| Crystal | System | Functional | Remark | Result |
|---|---|---|---|---|
| gas-phase dissociative ionization e⁻ + isoprene → CH2CHCCH2⁺ + CH3 + 2 e⁻ | parent molecule: 2-methyl-1,3-butadiene | PBE0-D3(BJ)//ωB97X-D3(BJ) | - | thermochemical threshold E<sub>th</sub>(0 K) 11.29 eV |
| low-density a-InGaZnO<sub>4</sub> (ρ = 5.53 g/cm³) | 9 non-hydroxyl O atoms (those within 4 Å of the defect) at interstitial H (charge -1; as a hydroxyl; nearest metals Zn at 2.5 Å, Ga at 2.6 Å, In at 2.7 Å, Zn at 2.8 Å and Ga at 3.0 Å) | r2SCAN meta-GGA | not checked against measurements; a learned potential made the glass; the structure isn't a minimum in HSE06; metals trap two of the electrons, and in HSE06 such forms are almost never as stable as charge +1; includes a lasting rearrangement of the glass; without the cell's charged background, about 0.2 eV higher per unit of positive charge | average defect-induced change in the initial-state O 1s binding energy of the same atoms 0.09 eV |